{"compound": "near-interface oxygen vacancy in a-Al2O3/a-InGaZn4O7", "system": "at a depth of 2.2 Å in amorphous InGaZn4O7 from interface 1, 4-fold coordinated by Zn", "method": "DFT-r2SCAN", "remark": "one site in one model; a metastable level in HSE06; the glass itself may hold the carrier; the same calculation in HSE06 missed its lab check", "E(+1/0) − EV, with EV of amorphous InGaZn4O7 [eV]": 0.71}
{"compound": "complex of one oxygen vacancy and 2 hydrogen atoms near the a-HfO2/a-InGaZn4O7 interface", "system": "0.2 Å from interface 1 on the amorphous HfO2 side", "method": "HISS", "remark": "one site in one model; a metastable level in HSE06; the same calculation in HSE06 missed its lab check", "E(+1/0) − EV, with EV of amorphous InGaZn4O7 [eV]": 1.73}